DFT results

When a vacancy on the Al sublattice in Al5 Mo1 [R3̄c] (18e sublattice of Al) is calculated with r²SCAN + defect scattering theory (remark: not checked against measurements; may not be converged with the cell's size), the orientationally averaged specific residual resistivity (dilute limit) is 11.5 μΩ cm per at.%, the dilute-limit defect resistivity per at.% for current along a is 11.7 μΩ cm per at.% and the c-axis residual resistivity per atomic percent in the dilute limit is 11.3 μΩ cm per at.%. We ran HSE06-D3//r²SCAN+rVV10 on Ti(OtBu)4 adsorbed on hydroxylated α-Al2O3(0001), with 15.3 bridging OH per nm² (molecular adsorption, coverage 0.73 nm⁻²) (remark: not checked against measurements) and found that its E_ads (negative for stable adsorption) is -1.25 eV. We ran r²SCAN + harmonic transition-state theory on near-interface V_O in a HfO₂/SiO₂/Si(001) heterostructure (0.4 Å into the amorphous SiO2 from interface 3, the second interface of SiO2 with HfO2, total charge +1, reaction: H in the O vacancy → the vacancy + H on a nearby anion) (remark: one path at one site in one model; only H's modes are counted; no tunnelling; not checked against measurements) and found that its forward-rate isotope ratio, H over D, at T = 125 °C is 2.2, its forward-rate isotope ratio, H over D, at T = 400 °C is 1.7, its H/D KIE for the reverse step at 125 °C is 3.7 and its H/D KIE for the reverse step at 400 °C is 2.3. When thermal ALD of PtSi on Si-terminated PtSi(011) (b < a < c setting) using sequential Pt(PF₃)₄, SiCl₄ and H₂ pulses (doses: 10 Pa for 2 s then 100 Pa for 10 s then 100 Pa for 10 s, with 5 s purges) is calculated with a mean-field microkinetic model on rev-vdW-DF2 (worse than guessing on published processes) (remark: this model missed its lab check; growth from the precursor alone may be false; saturation is unsure, as dense layers rebuild the surface; no growth of PtSi; that may be false, as this functional puts deposition too far uphill), the net Pt deposition per ALD cycle at 100 °C is 0.00 atoms/nm² and the net Si deposition per ALD cycle at 100 °C is 0.00 atoms/nm². We ran ωB97M-V//ωB97X-D3(BJ) on gaseous MnMe(CO)⁻ (quartet, anion of: carbonyl(methyl)manganese) (remark: spin-contaminated) and found that its ΔE_elec(sextet − quartet) is 0.50 eV. When a Bi atom occupying a Zn lattice site in wurtzite ZnO [P6₃mc] (charge state +1, free-carrier scattering neglected, directionally averaged) is calculated with HSE06 (partly with r²SCAN force constants) + T-matrix and Boltzmann transport (remark: the same calculation in r2SCAN missed its lab check on dopants that give free carriers; the defect's scattering is probably a little low), the phonon thermal conductivity at 300 K and a defect density of 1 × 10¹⁷ cm⁻³ is 53.9 W/(m K), the lattice thermal conductivity at 300 K for a defect concentration of 1 × 10¹⁸ cm⁻³ is 51.8 W/(m K), the lattice heat conductivity for 1 × 10¹⁹ defects per cubic centimeter at 300 K is 43.0 W/(m K), the lattice thermal conductivity κL (300 K, 1e20 defects/cm³) is 24.6 W/(m K) and the kL (300 K, defect conc. 1e21 cm⁻³) is 7.91 W/(m K). We ran r²SCAN+rVV10 on wz-ZnO with a cation-site Ca concentration of 25% ((0001) film, biaxial strain ε = -3%, one Zn₃₆Ca₁₂O₄₈ quasirandom cell, no domain walls) (remark: not checked against measurements) and found that its elastic stiffness C11 is 165 GPa, its elastic stiffness C12 is 114 GPa, its elastic stiffness C13 is 105 GPa, its elastic stiffness C33 is 184 GPa and its elastic stiffness C44 is 20 GPa. We ran PBEsol ΔSCF on r²SCAN geometries on H at an interstitial site next to a F atom occupying an O lattice site in m-HfO₂ (charge -2, on the O site with 4 Hf at 2.14 to 2.25 Å, atom: O with 4 Hf at 2.10 to 2.33 Å and 1 F at 2.47 Å, 2.2 Å from the defect) (remark: such values missed their lab check) and found that its O 1s core-level shift relative to the same site in the perfect crystal is -0.66 eV and its O 1s core-level binding energy shift relative to the average over O sites in the perfect crystal is -0.43 eV. We ran r²SCAN+rVV10 on one CO molecule in hydrogenated amorphous silicon carbide (SiC:H) with 42% H (modelled as Si40C44H60) (at one cell's lowest site, centred 2.43 Å from the nearest atom of the undisturbed glass, closest contact C to H 2.40 Å, at rest) (remark: the glass is a bond-switching model; for the intact gas, which may also react with the glass) and found that its highest harmonic frequency from the guest-only partial Hessian is 2160 cm-1, its rigid-host harmonic frequency ω of guest mode 2 (in descending order of frequency) is 150 cm-1, its ω_harm of the guest (3rd highest mode, fixed host) is 140 cm-1, its 4th highest guest harmonic frequency in the frozen-host approximation is 130 cm-1, its 5th highest guest harmonic frequency in the frozen-host approximation is 70 cm-1 and its 6th highest guest harmonic frequency in the frozen-host approximation is 50 cm-1. We ran scalar-relativistic PBE0 on the Ne–Zn pair (neutral atoms, isolated) (state: lowest found, energy reference: free atoms) (remark: not checked against measurements) and found that its interatomic potential energy U(r) at r = 0.15 Å is 10103.5 eV, its interatomic potential energy U(r) at r = 0.2 Å is 5762.7 eV, its interatomic potential energy U(r) at r = 0.25 Å is 3659.5 eV, its interatomic potential energy U(r) at r = 0.3 Å is 2438.6 eV, its interatomic potential energy U(r) at r = 0.35 Å is 1639.1 eV and its interatomic potential energy U(r) at r = 0.4 Å is 1132.8 eV. When As1 Mg1 Pt5 [P4/mmm] (cell and coordinates from the r²SCAN meta-GGA) is calculated with r²SCAN + SOC + Boltzmann transport with a constant relaxation time (remark: the same calculation in r2SCAN missed its lab check on Hall coefficients for a constant mean free path), the normal Hall coefficient at 295 K (low field along a, negative for n-type conduction) is 6.89 ×10⁻¹⁰ m³/C, the low-field ordinary Hall coefficient RH at 295 K for B ∥ c is 1.37 ×10⁻¹⁰ m³/C and the direction-averaged initial slope dρ_H/dB of the ordinary Hall resistivity at 295 K (negative if electron-like) is 5.05 ×10⁻¹⁰ m³/C. We ran rev-vdW-DF2 on SiF₂I on Si-terminated Mo₅Si₃(110) (remark: this method missed its lab check) and found that its formation energy (gas-phase reference states: HF, SiH₄, HI, H₂) is -4.27 eV. We ran r2SCAN meta-GGA on an O atom (bonded to 1 In and 2 Ga; 3.16 Å from the defect) at an O vacancy (charge +2; the missing O was bonded to 1 In, 1 Ga and 1 Zn; nearest metals In at 2.2 Å, Ga at 2.5 Å, Zn at 2.7 Å, Zn at 3.0 Å and Ga at 3.8 Å) in amorphous 1:3:2 indium-gallium-zinc oxide (remark: not checked against measurements; a learned potential made the glass; includes a lasting rearrangement of the glass; without the cell's charged background, about 0.2 eV higher per unit of positive charge; with the core hole its sign may differ) and found that its initial-state O 1s core-level binding energy shift relative to the O average in the defect-free film is -0.10 eV and its O 1s binding energy shift in the initial-state approximation, relative to the same atom without the defect is 0.52 eV. We ran B3LYP-D4/C-PCM on the aqueous cleavage of the Hf-O bond of Hf(OH)3-OHf(OH)3 (a cluster model of HfO2) by H2SO4 (3 further explicit waters, etchant at 1 mol/L, its parts already together, a path on which the metal first binds the new group) (remark: this method missed its lab check; the metal has fewer neighbors than in many solids, so may react far more easily than its film; the metal may hold too few waters; ωB97M-V's barriers on metals are below measured ones; forms with a further bridge, which can be much lower, were left out) and found that its ΔG(lower → upper point) at T = 25 °C using the barrier-determining pair from ωB97M-V is 46.4 kJ mol⁻¹. When S on O's site in rutile GeO2 [P42/mnm] (neutral, 1e20 defects/cm³, 300 K, relaxation-time approximation) is calculated with PBEsol (partly with r²SCAN force constants) + T-matrix and Boltzmann transport (remark: the same calculation in r2SCAN missed its lab check), the phonon frequency at 50% cumulative lattice thermal conductivity is 3.6 THz and the phonon mean free path (MFP) at which cumulative κ reaches 50% of the total is 55 nm. We ran r2SCAN meta-GGA on In₂O₃ (Ia-3) at a substitutional Lu doping level of 1.9×10²¹/cm³ (6.25% of In positions) (periodic array of neutral dopants, site beside 6 O, at the undoped r2SCAN lattice, site symmetry 2) (remark: not checked against measurements; another form is close in energy, and other methods may prefer it) and found that its Δa/a per unit doping concentration is 0.43 Å³ and its calculated ΔEg from dopant-induced strain only is -0.014 eV. We ran r²SCAN+rVV10 on SiH3(NEt2) adsorbed on bare Si(100), with buckled dimers (p(2×2)) (coverage 0.85 per nm², reacted: split into SiH3 (on Si) and C4H10N (on Si), 1 Si-N bond opened) (remark: this method missed its lab check; other products may be lower) and found that its energy change on reactive adsorption of the gas-phase molecule (negative if exothermic) is -2.64 eV. When the reaction 1/2 H2(g) → H(surface) on initially bare AlN(10-10), after adsorbing 2.2 H per nm² (0.93 nm² cell) is calculated with rev-vdW-DF2//r²SCAN+rVV10 (remark: not checked against measurements), the mean ΔE_rxn from zero up to this coverage is -0.77 eV. We ran optB88-vdW//rev-vdW-DF2 on the surface reaction CH₃CHCH_ads → CH₃CHC_ads + H_ads on CoAl(110), Al/Co termination (remark: the same calculation in rev-vdW-DF2 missed its lab check) and found that its activation energy from the adsorbed reactant is 0.36 eV. We ran DFT (PBEsol) on wurtzite-type AlN with magnesium substituted on 25% and titanium on 25% of the cation sites (cell relaxed to zero stress, single Al₂₄Mg₁₂Ti₁₂N₄₈ SQS, all units switched together via the layered hexagonal phase) (remark: the same calculation in r2SCAN+rVV10 missed its lab check; probably an upper bound; real films switch at far lower fields) and found that its intrinsic Ec from the steepest slope of the path (forward) is 6.9 MV/cm and its ideal coercive field from the steepest point of the switching energy profile, backward is 6.1 MV/cm. We ran HSE06 on r²SCAN+rVV10 geometries on a free-standing (001) film of 2 cation layers cut from non-polar orthorhombic (Pbcn) ZrO2 (indexed on a 5.0 × 5.6 × 5.2 Å cell, bare) (remark: not checked against measurements; the Pbcn crystal isn't quite a minimum; the film left that phase as it relaxed, and what it became depends on the search) and found that its surface excess energy per unit area relative to the parent crystal, averaged over both sides is 1.127 J m⁻², its E_rel (reference: bulk monoclinic P21/c) is 1105.1 meV per cation and its absolute vacuum-level difference between the two surfaces is 0.00 eV. When the aqueous cleavage of the Al-O bond of Al(OH)2(H2O)-OAl(OH)2(H2O) (a cluster model of Al2O3) by NH3 (3 further explicit waters, etchant at 1 mol/L, a path on which the metal first binds the new group) is calculated with ωB97M-V/SMD//B3LYP-D4 (remark: this method missed its lab check; includes the metal's uptake of water; the metal may hold too few waters; forms with a further bridge, which can be much lower, were left out), the Gibbs free energy of association of the separated reactants into the reactant complex at 25 °C is -28.5 kJ mol⁻¹, the free energy of the Al–N bond-forming transition state TS1 relative to the isolated reactants at 25 °C is 12.3 kJ mol⁻¹, the Gibbs free energy of the intermediate (bond intact, new non-water ligand on the metal) relative to the separated reactants at 25 °C is -16.2 kJ mol⁻¹, the ΔG(isolated reactants → transition state 2) for cleavage of the Al–O bond at 25 °C is 21.3 kJ mol⁻¹ and the ΔG(separated reactants → product complex) at 25 °C is 10.1 kJ mol⁻¹. When CaPd2P2 [I4/mmm] (averaged over orientations, single crystal with fully diffuse surfaces) is calculated with RPBE + a Boltzmann size-effect model (remark: not checked against measurements; its bulk resistivity comes from a calculation that missed its lab check), the 295 K resistivity of a 5 nm-thick film is 41.8 micro-ohm cm, the 295 K resistivity of a 10 nm-thick film is 34.0 micro-ohm cm, the 295 K resistivity of a 20 nm-thick film is 30.0 micro-ohm cm and the 295 K resistivity of a 50 nm-thick film is 27.7 micro-ohm cm. We ran r2SCAN meta-GGA on wz-Al₀.₆₇Sc₀.₃₃N with a cation-site In concentration of 2.08% (no applied stress, one SQS realization with cell contents Al₃₁Sc₁₆InN₄₈) (remark: the same calculation in r2SCAN+rVV10 missed its lab check) and found that its high-frequency dielectric constant perpendicular to the c axis is 4.99 and its out-of-plane optical dielectric constant (parallel to c) is 5.24.